First-principles data

4H-SiC in P6<sub>3</sub>mc, hexagonal, Ag replacing C, polytype 4H, site C_h, q = +3, N<sub>def</sub> = 1E20 cm^-3, carrier scattering excluded; r2SCAN + T-matrix and Boltzmann transport (remark: this method missed its lab check on dopants that give free carriers; the defect's scattering is probably a little low); mean phonon-defect scattering rate from the force-constant change alone (2 THz) 1.4 ns⁻¹; mean phonon-defect scattering rate from the force-constant change alone (3 THz) 79 ns⁻¹; mean phonon-defect scattering rate from the force-constant change alone (4 THz) 150 ns⁻¹; mean phonon-defect scattering rate from the force-constant change alone (6 THz) 31 ns⁻¹; mean phonon-defect scattering rate from the force-constant change alone (8 THz) 100 ns⁻¹; mean phonon-defect scattering rate from the force-constant change alone (12 THz) 120 ns⁻¹